Calculated properties

| compound | symmetry | case | theory | remark | result |
|---|---|---|---|---|---|
| CoNiSi2 (cobalt nickel silicide) | Pmm2 | superlattice with 1/1 periodicity | MVS | - | density of states within about 0.4 eV of the Fermi level 0.339 states/eV per atom; spin polarisation near the Fermi level -36.05 %; largest spin moment on one atom 0.569 μB |
| Ba2CrWNi2As4 | C222 | 2 + 2 superlattice | r2SCAN | - | density of states within about 0.4 eV of the Fermi level 0.496 states/eV per atom; spin polarisation near the Fermi level 19.90 %; largest spin moment on one atom 3.076 μB |
| La2CoNi | P-3m1 | 3 + 3 superlattice | MVS | - | density of states within about 0.4 eV of the Fermi level 0.896 states/eV per atom |
| ordered MoSi0.5Ge1.5 | Amm2 | - | PBEsol | - | density of states within about 0.4 eV of the Fermi level 0.216 states/eV per atom; shear modulus (Hill average) 157.2 GPa; Young's modulus (Hill average) 369.3 GPa; highest zone-centre vibration of the computed cell 339.5 cm⁻¹; Poisson's ratio (Hill average) 0.175; longitudinal speed of sound in a polycrystal 6.893 km/s |
| LaAg2AlPb | I4mm | 1 + 1 superlattice | MS-PBEl | - | density of states within about 0.4 eV of the Fermi level 0.392 states/eV per atom |
| AlGa2BP3Sb | P3m1 | superlattice with 1/1 periodicity | LDA | - | density of states within about 0.4 eV of the Fermi level 0.157 states/eV per atom |
| CaYSe2 (calcium yttrium selenide) | P4/mmm | - | r2SCAN+SOC | - | density of states within about 0.4 eV of the Fermi level 0.309 states/eV per atom |
| ordered Sr0.5Ca0.5Pt2Sb2 | P4mm | superlattice with 1/1 periodicity | LDA | - | density of states within about 0.4 eV of the Fermi level 0.470 states/eV per atom |
| MoSi2-type Au2Al | I4/mmm | - | AM05 | - | density of states within about 0.4 eV of the Fermi level 0.234 states/eV per atom |
| intermetallic Y3ZrIr4 | P4/mmm | - | LDA | - | density of states within about 0.4 eV of the Fermi level 0.481 states/eV per atom |
| intermetallic Pd3Cu2 | R-3m | - | rMS-RPBEl | - | density of states within about 0.4 eV of the Fermi level 0.905 states/eV per atom |
| RuB (ruthenium boride) | P-6m2 | - | AM05 | - | density of states within about 0.4 eV of the Fermi level 0.294 states/eV per atom |
| MnCoFe6Pd2Ni2 | Pm | 1 + 1 superlattice | PBEsol | doubtful | density of states within about 0.4 eV of the Fermi level 0.986 states/eV per atom; spin polarisation near the Fermi level -21.56 %; largest spin moment on one atom 2.674 μB |
| Gd2Ir3Rh3C2 (gadolinium iridium rhodium carbide) | R-3m | superlattice with 2/2 periodicity | PBEsol | - | density of states within about 0.4 eV of the Fermi level 0.421 states/eV per atom; spin polarisation near the Fermi level -3.11 %; largest spin moment on one atom 6.793 μB |
| TiTe (titanium telluride) | P-6m2 | - | r2SCAN | - | density of states within about 0.4 eV of the Fermi level 0.505 states/eV per atom |
| CsCl-type RuHf | - | - | r2SCAN | - | density of states within about 0.4 eV of the Fermi level 0.213 states/eV per atom |